We ran MACE-MPA-0 (machine-learned potential) on the Va(O) (q = 0) defect in Al1 O6 Pb2 Ta1 [No. 148] (40-atom supercell, referenced to the pure elements) (remark: doubtful) and found that its energy of formation is 4.95 eV.